Formula & Symmetry & System & Method & Remark & Conduction-band effective mass [m0] \\
\hline
CO$_{2}$ & Pbcn & under 0.5 GPa & vdW-DF2 & - & 0.72 \\
Sr$_{2}$NiWO$_{6}$ & I4/m & +2% [001] uniaxial strain, lateral dimensions fixed & DFT-PBEsol & doubtful & 0.81 \\
TlHF2 & R-3m & - & N12 & - & 0.64 \\
BaHfSb$_{2}$O$_{8}$ & C2/m & under biaxial strain of -1.5% in the (001) plane & DFT-PBEsol & - & 0.45 \\
Na$_{2}$TlNbO$_{4}$ & I$\bar{4}$2m & +2% biaxial strain parallel to (110), zero out-of-plane strain & mBJ & - & 0.83 \\
Sr$_{2}$CuSb & Fm$\bar{3}$m & - & DFT-HSE06 & - & 0.18 \\
AgCdPS$_{4}$ & I$\bar{4}$ & - & EV93 & - & 0.35 \\
Sr$_{2}$GeO$_{2}$Se$_{2}$ & C2/m & cell parameters taken from Sr$_{2}$GeO$_{2}$S$_{2}$ & DFT-r2SCAN & doubtful & 1.06 \\
Hf$_{3}$S$_{5}$Se & Cm & [010]–[100] shear strain: +2.25% & r²SCAN+D3(BJ) & doubtful & 0.59 \\
Ge$_{2}$OF$_{2}$ & P4$_{2}$/nmc & - & WC & - & 1.15 \\
As$_{4}$GeS$_{8}$ & F$\bar{4}$3m & - & DFT-r2SCAN & doubtful: two programs disagree under PBEsol & 0.28 \\
C14H10N4O4 & P-1 & -1.6% uniaxial strain along [100] & r²SCAN+D3(BJ) & - & 3.49 \\
CSe2 & P42/mnm & +1.5% shear strain between [110] and [001] & rVV10 & doubtful & 0.82 \\
LiNbIrTl & F-43m & - & LDA (VWN) & - & 0.35 \\
SiSe2 & I-42d & at 6 GPa & DFT-PBEsol & - & 0.34 \\
ordered LaTa$_{0.5}$Nb$_{0.5}$N$_{2}$O & Pm & cell parameters taken from Y$_{2}$TaNbN$_{4}$O$_{2}$ & DFT-PBEsol & - & 0.80 \\
CIn$_{4}$Cl$_{6}$O & R3m & - & optB86b-vdW & - & 1.10 \\
MgCuAgI$_{4}$ & Ama2 & - & AK13 & - & 0.48 \\
BaNb2O6 & Pmma & +1.2% biaxial strain in the (001) plane & DFT-r2SCAN & - & 0.66 \\
ordered Y$_{2}$Ga$_{0.5}$In$_{0.5}$N$_{3}$ & C2/m & - & MS2 & - & 0.38 \\
C$_{7}$H$_{7}$ClO$_{4}$ & P$\bar{1}$ & under 0.5 GPa & mBJ & doubtful & 8.42 \\
Sn$_{3}$ZnO$_{4}$ & Amm2 & - & vdW-DF3-opt2 & - & 0.39 \\
AlN & F$\bar{4}$3m & under 12 GPa & DFT-r2SCAN & - & 0.37 \\
Cd$_{6}$S$_{2}$SeTe$_{3}$ & Cm & under biaxial strain of +1% in the (001) plane & DFT-r2SCAN & - & 0.10 \\